Simulation summary

D024 TiPt3 (P63/mmc), +2.25% shear strain between [0001] and [11-20]
functional: DFT (PBEsol)
density of electronic states g(E) within roughly 0.4 eV on either side of the Fermi level: 0.560 states/eV per atom
ΔE vs. the undeformed cell: 2.335 meV atom⁻¹
shearing stress (τ): 2.233 GPa

HfRhPb (Pnma), with the lattice vectors of HfRhGe
functional: DFT (PBEsol)
computed band gap: 0.00 eV

CrRu2 (C2/m), (001) plane strained biaxially by -1.2%
functional: r2SCAN meta-GGA
density of electronic states g(E) within roughly 0.2 eV on either side of the Fermi level: 0.972 states/eV per atom
ΔE vs. the undeformed cell: 7.067 meV atom⁻¹
average in-plane stress (tensile positive): -7.265 GPa

Cu2B2S3Se (Pc), +1.5% uniaxial strain along [100]
functional: r2SCAN meta-GGA
mean atomic volume: 14.8 Å3/atom